DFT results

Within LDA, an atomically thin sheet of PdAs₂ (I4/mmm, tetragonal) (1 layer) is found to have a theoretical E_gap of 0.00 eV.

Within PW91, a neutral Ti-on-Ag antisite in Sc2AgTiN4 (P-6m2) (32-atom cell, from the pure elements) (remark: doubtful: it includes the strain energy of another functional's geometry) is found to have an E_form of -7.38 eV.